r2SCAN+U shifted to the HSE06 gap predicts that Sr4NiRe2O12 (R-3m) has a n_∞ of 2.30, a high-frequency dielectric constant of 5.28, an index of refraction n for 589 nm light of 2.43, an optical birefringence (λ → ∞) of 0.023, a refractive-index anisotropy at 589 nm of 0.022 and an Abbe number of 12.
r2SCAN shifted to the HSE06 gap predicts that FrK2Sc(PO4)2 (P-3m1) has a n_∞ of 1.67, a high-frequency dielectric constant of 2.79, an index of refraction n for 589 nm light of 1.69, an optical birefringence (λ → ∞) of 0.013, a refractive-index anisotropy at 589 nm of 0.014 and an Abbe number of 61.
r2SCAN shifted to the HSE06 gap predicts that Gd3ScO6 (R-3) has a n_∞ of 1.96, a high-frequency dielectric constant of 3.84, an index of refraction n for 589 nm light of 1.99, an optical birefringence (λ → ∞) of 0.011, a refractive-index anisotropy at 589 nm of 0.011 and an Abbe number of 43.
r2SCAN+rVV10 shifted to the HSE06 gap gives Li2MgI2Br2 (Cmmm) a n_∞ of 1.94, a high-frequency dielectric constant of 3.75, an index of refraction n for 589 nm light of 1.98, an optical birefringence (λ → ∞) of 0.019, a refractive-index anisotropy at 589 nm of 0.023 and an Abbe number of 30.
r2SCAN+rVV10 shifted to the HSE06 gap predicts that C5H11NO (Fdd2) has a n_∞ of 1.58, a high-frequency dielectric constant of 2.49, an index of refraction n for 589 nm light of 1.59, an optical birefringence (λ → ∞) of 0.009, a refractive-index anisotropy at 589 nm of 0.009 and an Abbe number of 64.
r2SCAN+rVV10 shifted to the HSE06 gap predicts that Sr2AgBiS4 (P2/m) has a n_∞ of 2.61, a high-frequency dielectric constant of 6.79, an index of refraction n for 589 nm light of 2.84, an optical birefringence (λ → ∞) of 0.145, a refractive-index anisotropy at 589 nm of 0.277 and an absorption threshold for vertical transitions at α = 1 μm⁻¹ of 2.32 eV.
r2SCAN shifted to the HSE06 gap predicts that Zr3Pd4Bi2Sb2 (I-42m) has a n_∞ of 4.22, a high-frequency dielectric constant of 17.8, an index of refraction n for 589 nm light of 5.13, an optical birefringence (λ → ∞) of 0.036, a refractive-index anisotropy at 589 nm of 0.555 and an absorption threshold for vertical transitions at α = 1 μm⁻¹ of 1.42 eV.
r2SCAN shifted to the HSE06 gap gives Ti2ON2 (P1) a n_∞ of 3.01, a high-frequency dielectric constant of 9.06, an index of refraction n for 589 nm light of 3.36, an optical birefringence (λ → ∞) of 0.065, a refractive-index anisotropy at 589 nm of 0.122 and an absorption threshold for vertical transitions at α = 1 μm⁻¹ of 2.37 eV.